First-principles data

At the PET-MAD-S 1.6 (machine-learned potential) level, Ca$_{3}$PbF$_{8}$ [P4/mmm] (strained +3.6% in shear between [110] and [001]) shows an energy relative to the unstrained cell of 1.804 meV/atom and a shear stress of 1.089 GPa. At the SevenNet-l3i5 (machine-learned potential) level, SrScIr4 [F-43m] (+4.5% biaxial strain in the (001) plane, other dimensions held) shows an energy relative to the unstrained cell of 78.30 meV/atom and a mean in-plane stress, positive in tension of 13.48 GPa. At the GFN1-xTB (tight binding) level, HfTi$_{3}$N$_{4}$ [P4/mmm] ((100) in-plane biaxial strain of +3%) shows an energy relative to the unstrained cell of 22.08 meV/atom and a mean in-plane stress, positive in tension of 11.03 GPa. At the PBE level, a sheet of WMoS2Se2 (+0.8% uniaxial strain along a shortest lattice vector) shows an energy relative to the unstrained cell of 0.624 meV/atom and a uniaxial stress, positive in tension of 0.932 N/m. At the MACE-MPA-0+D3(BJ) (machine-learned potential) level, ZrS$_{2}$ [P2$_{1}$/c] (under biaxial strain of +2.4% in the (001) plane, other dimensions fixed) shows an energy relative to the unstrained cell of 14.57 meV/atom and a mean in-plane stress, positive in tension of 4.708 GPa. According to PBEsol, Ga7AlN8 [P3m1] (+2% biaxial strain in the (0001) plane, other dimensions held) has an energy relative to the unstrained cell of 12.56 meV/atom and a mean in-plane stress, positive in tension of 8.744 GPa. According to r2SCAN, Ba$_{2}$ZrSnO$_{6}$ [Fm-3m] (strained +1.2% in shear between [001] and [110]) has an energy relative to the unstrained cell of 0.624 meV/atom and a shear stress of 1.155 GPa. According to PBEsol, wurtzite CdTe [P63mc] (+1% biaxial strain in the (0001) plane, other dimensions held) has an energy relative to the unstrained cell of 1.586 meV/atom and a mean in-plane stress, positive in tension of 0.905 GPa. According to PET-MAD-S 1.6 (machine-learned potential), TiSi [Cmmm] (-1.6% [001] uniaxial strain) has an energy relative to the unstrained cell of 2.367 meV/atom and a uniaxial stress, positive in tension of -3.331 GPa. According to PBEsol, VNbN$_{2}$ [P-6m2] ((11-20) in-plane biaxial strain of +3%) (remark: doubtful: it includes the strain energy of another functional's geometry) has an energy relative to the unstrained cell of 50.03 meV/atom. According to PET-MAD-S 1.6 (machine-learned potential), CdMgTe$_{2}$ [P3m1] (under biaxial strain of +1.6% in the (0001) plane, other dimensions fixed) has an energy relative to the unstrained cell of 4.674 meV/atom and a mean in-plane stress, positive in tension of 1.312 GPa. At the PET-OMat-S (machine-learned potential) level, Sc$_{6}$NiTe$_{2}$ [P-62m] (-2.4% [11-20] uniaxial strain) shows an energy relative to the unstrained cell of 3.440 meV/atom and a uniaxial stress, positive in tension of -2.079 GPa. According to MS2, LiMgAs [F-43m] (+1.5% [001] uniaxial strain) has an energy relative to the unstrained cell of 1.171 meV/atom and a uniaxial stress, positive in tension of 1.354 GPa. At the SevenNet-l3i5 (machine-learned potential) level, Hf$_{3}$ZrO$_{8}$ [P1] (strained +4.5% in shear between [010] and [001]) shows an energy relative to the unstrained cell of 6.329 meV/atom and a shear stress of 3.771 GPa. At the PET-OMAD-S (machine-learned potential) level, MoP [P63/mmc] (+3% uniaxial strain along [1-100]) shows an energy relative to the unstrained cell of 7.674 meV/atom and a uniaxial stress, positive in tension of 5.773 GPa. At the PET-OMAD-S (machine-learned potential) level, Sr$_{2}$SnS$_{4}$ [Ama2] (+2% uniaxial deformation along [100], cell otherwise fixed) shows an energy relative to the unstrained cell of 1.619 meV/atom and a uniaxial stress, positive in tension of 0.962 GPa. At the MACE-MPA-0 (machine-learned potential) level, Ti$_{7}$IrSi$_{8}$ [Pm] (under biaxial strain of +1% in the (001) plane, other dimensions fixed) shows an energy relative to the unstrained cell of 3.022 meV/atom and a mean in-plane stress, positive in tension of 3.259 GPa. At the PET-OMAD-S (machine-learned potential) level, PdPt$_{3}$Ge$_{4}$ [Pm] ((010) in-plane biaxial strain of +2.25%) shows an energy relative to the unstrained cell of 6.977 meV/atom and a mean in-plane stress, positive in tension of 2.979 GPa. According to PBE, Ti2Si3C5 [P3m1] (+1% uniaxial strain along [0001]) (remark: doubtful: it includes the strain energy of another functional's geometry) has an energy relative to the unstrained cell of -0.690 meV/atom. According to r2SCAN, In$_{6}$Se$_{7}$ [P2$_{1}$/m] ((001) in-plane biaxial strain of +1.6%) has an energy relative to the unstrained cell of 2.967 meV/atom and a mean in-plane stress, positive in tension of 1.136 GPa. According to PBE, RbKHgO$_{2}$ [I4mm] (-2.4% [001] uniaxial strain) has an energy relative to the unstrained cell of 2.938 meV/atom and a uniaxial stress, positive in tension of -1.625 GPa. At the PBEsol level, KTaO$_{3}$ [Pm-3m] (under biaxial strain of -3.6% in the (001) plane, other dimensions fixed) shows an energy relative to the unstrained cell of 63.57 meV/atom and a mean in-plane stress, positive in tension of -24.15 GPa. At the PET-OMAD-S (machine-learned potential) level, TiVGe$_{4}$ [F222] ((001) in-plane biaxial strain of -1.6%) shows an energy relative to the unstrained cell of 5.880 meV/atom and a mean in-plane stress, positive in tension of -4.114 GPa. At the MEAM (force field) level, A15 V$_{3}$Co ((001) in-plane biaxial strain of +0.8%) shows an energy relative to the unstrained cell of 1.207 meV/atom and a mean in-plane stress, positive in tension of 1.861 GPa.